formula, symmetry, case, theory, remark, density of electronic states g(E) within roughly 0.2 eV on either side of the Fermi level [states/eV per atom]
(100) yttrium nickel borocarbide surface, I4/mmm, film 3.5 angstroms in thickness, DFT (PBEsol), -, 0.538
(100) Au2BaBiIn surface, I-4m2, film 7.0 angstroms in thickness, DFT (PBEsol), -, 0.531
(11-20) NiP2Zr2 surface, P63/mmc, film 3.7 angstroms in thickness, r²SCAN+rVV10, -, 0.794
La4Y4Sc, I4/mmm, "(001) surface, 5.1 Å film", hybrid DFT (HSE06), doubtful, 1.208